DFT results

Q: What does r²SCAN give for Tl2CdGeS4 (I-42m)?
A: The formation energy is -0.57 eV/atom.

Task: estimate the PET-OMat-S (machine-learned potential) result for Co3IrN (Pm-3m).
Answer: formation energy 0.13 eV/atom

Q: What does PET-MAD-S 1.6 (machine-learned potential) give for Hg2ZnSSe2 (Cmc21)?
A: The formation energy is -0.47 eV/atom.

Task: estimate the GGA-PBEsol result for Y2TiCu6 (P6/mmm).
Answer: formation energy -0.08 eV/atom

Q: What does GGA-PBEsol give for hexagonal InGaO3 (P63/mmc)?
A: The formation energy is -1.79 eV/atom.

Q: What does vdW-DF give for Sn2Hg2S3Te (R3m) (remark: doubtful: it includes the strain energy of another functional's geometry)?
A: The formation energy is -0.28 eV/atom.

Q: What does r²SCAN give for NbTi3P2 (I4mm)?
A: The formation energy is -1.07 eV/atom.

Task: estimate the HSE result for cubic perovskite CaNbO3 (Pm-3m).
Answer: formation energy -2.77 eV/atom